Computed values

hydroxylated wurtzite ZnO(0001), with 5.6 bridging OH per nm², reaction OH* + H2S → SH* + H2O (surface group's replacement), 1.08 nm² cell by r2SCAN+rVV10 (remark: not checked against measurements; a barrierless path may exist; a higher saddle may lie on the way; other bonds change too; the polar slab has an unscreened field; the product isn't quite the equation's; the saddle covers only a later part of the step) → overall barrier (largest rise from any state to a later one, desorption included) 0.99 eV